Computed values

GGA-PBE run on tetragonal Zr₂SrCaO₆ (space group P4/mmm, no. 123), at 3 GPa finished: volume = 14 Å³/atom
revTPSS run on trigonal GaInAs₂ (space group P3m1, no. 156), -1.5% biaxial strain in the (0001) plane finished: volume = 25 Å³/atom
Stillinger-Weber (force field) run on trigonal Cd₄SSe₂Te (space group P3m1, no. 156), +0.75% biaxial strain in the (0001) plane finished: volume = 29 Å³/atom
GGA-PBEsol run on orthorhombic Ag₅Ir₅YNa (space group Cmm2, no. 35), at 9 GPa finished: volume = 17 Å³/atom
SevenNet-0 (machine-learned potential) run on orthorhombic Ta₂LiRbO₆ (space group Pmm2, no. 25) finished: volume = 13 Å³/atom
PET-OMat-S (machine-learned potential) run on BaSrFeBiO6 (space group F-43m) (remark: not the ground state) finished: volume = 14 Å³/atom
GGA-PBE run on HfZrGe2O8 (space group I-4), -2% biaxial strain in the (001) plane finished: volume = 10 Å³/atom
rev-vdW-DF2 run on monoclinic SnGeSSe (space group Pm, no. 6), -2% biaxial strain in the (001) plane finished: volume = 23 Å³/atom